First-principles data

NaAgZnSiTe4 [I-4] | PET-OMat-S (machine-learned potential) | volume 32 Å³/atom
La2YAlO6 [R-3] | r²SCAN | elastic constant C33 260.7 GPa | elastic constant C44 46.77 GPa | Poisson's ratio (Hill average) 0.339 | longitudinal speed of sound in a polycrystal 6.175 km/s | transverse speed of sound in a polycrystal 3.046 km/s | elastic Debye temperature 432.5 K